According to HSE06, Ca4SbBr5 (C2/m) has a m_e* of 0.47 m_0.
At the HSE06+D3 level, C₇H₄BrNS (P2₁, No. 4) (pressure: 1.5 GPa) shows a m_e* of 1.91 m_0.
At the HSE06 level, Ta₄Ru₂NiPdSn₄ (I4̄, No. 82) shows a m_e* of 0.56 m_0.
At the HLE17 level, the strontium hafnium lead oxide Sr₂HfPbO₆ (R3, No. 146) shows a m_e* of 0.53 m_0.
According to PBEsol, the cesium lead telluride Cs₂PbTe₂ (Ibam, No. 72) (remark: doubtful) has a m_e* of 1.21 m_0.
At the LDA level, CaHfN2 (P4/nmm) (remark: doubtful) shows a m_e* of 0.33 m_0.
According to PBEsol, Bi₆O₈Se (R3̄, No. 148) has a m_e* of 0.42 m_0.
At the PBEsol level, Zn₂STe (R3m, No. 160) (remark: doubtful: the gap is so narrow that the bands may be inverted) shows a m_e* of 0.10 m_0.
At the LDA level, the strontium platinum fluoride SrPtF₆ (Fm3̄m, No. 225) (+1.5% (001) biaxial strain) (remark: doubtful) shows a m_e* of 1.46 m_0.
At the revTPSS level, MgCd2HgS4 (I-42m) (+1.6% uniaxial strain along [100]) shows a m_e* of 0.16 m_0.
According to rev-vdW-DF2, alpha-SnSe (Pnma) (+1.2% shear strain between [100] and [010]) has a m_e* of 0.15 m_0.
At the LDA level, PbCdSTe (R3m, No. 160) shows a m_e* of 0.35 m_0.
At the r2SCAN level, Cs₂GeCl₂At₂ (I4/mmm, No. 139) (lattice fixed to that of Cs₂SnCl₂At₂) shows a m_e* of 0.35 m_0.
At the PBEsol level, Be₂SnGePAs₃ (P1, No. 1) (pressure: 1.5 GPa) shows a m_e* of 0.30 m_0.
According to HSE06, InAlPAs (P3m1, No. 156) (+1.5% uniaxial deformation along [11̄00]) has a m_e* of 0.15 m_0.
At the HLE17 level, the cesium palladium selenide Cs₂PdSe₂ (Immm, No. 71) shows a m_e* of 1.17 m_0.
At the PBEsol level, CaWO4 (I41/a) (+2% biaxial strain in the (100) plane) shows a m_e* of 3.17 m_0.
According to GLLB-SC, the silver aluminum oxide AgAlO₂ (P6₃/mmc, No. 194) (+3.6% shear deformation between [112̄0] and [11̄00]) has a m_e* of 0.53 m_0.
According to PBEsol, the strontium gold oxide SrAuO₂ (C2/m, No. 12) (-1% uniaxial deformation along [010]) has a m_e* of 0.48 m_0.
At the r2SCAN+D3(BJ) level, C4H6N2O4 (P-1) (at 1 GPa) (remark: doubtful) shows a m_e* of 5.08 m_0.
At the TASK level, the gallium sulfide GaS (R3̄m, No. 166) (-1.2% uniaxial deformation along [112̄0]) shows a m_e* of 0.56 m_0.
At the HSE06 level, the copper gallium aluminum sulfide Cu₂GaAlS₄ (I4̄, No. 82) (-3% uniaxial deformation along [110]) shows a m_e* of 0.23 m_0.
At the vdW-DF2 level, C14H9I (Pnma) shows a m_e* of 2.87 m_0.
According to r2SCAN, the magnesium vanadium oxide MgVO₃ (Cmcm, No. 63) (+1.6% (100) biaxial strain) has a m_e* of 2.31 m_0.
According to rev-vdW-DF2, InTeBr (C2/m, No. 12) has a m_e* of 0.62 m_0.
At the PBEsol level, the lead tantalum oxide Pb₂Ta₂O₇ (C2/m, No. 12) shows a m_e* of 1.01 m_0.
According to GLLB-SC, the magnesium mercury zinc sulfide Mg₂HgZnS₄ (I4̄2m, No. 121) (+2.25% shear deformation between [100] and [001]) has a m_e* of 0.24 m_0.
At the rVV10 level, C₂N₄O₄S₃ (C2/c, No. 15) shows a m_e* of 2.88 m_0.
According to PBEsol, RbGeCl₃ (R3̄, No. 148) has a m_e* of 1.09 m_0.